{"compound": "NH4ZrF5·H2O", "space_group": "P21/c, monoclinic", "method": "r2SCAN+rVV10", "K0 [GPa]": 32}